First-principles data

ordered PbSe0.5Te0.5 (space group P3m1) by PBE → mean atomic volume 40.9 Å^3/atom
HfSeS (space group P-3m1), +1.5% biaxial strain in the (0001) plane by r²SCAN+rVV10 (remark: without LO-TO splitting) → highest optical phonon frequency at Γ 315 cm^-1